Simulation summary

At the r²SCAN+rVV10 level, Re_6 cluster on low-cristobalite SiO2(101) with 4.9 single silanol groups per square nanometre (lowest flat-lying form) (remark: may include a change of the surface itself) shows a minimum Re–Re distance within the cluster of 2.24 angstrom, a d_min(O_surf) of 2.12 angstrom, an overall charge state of the cluster from Bader charge analysis of 0.35 e, a sum of the Hirshfeld spin moments of the cluster atoms of 1.8 Bohr magnetons and an adhesion energy relative to the free cluster frozen in its supported geometry (positive = bound) of 3.07 eV.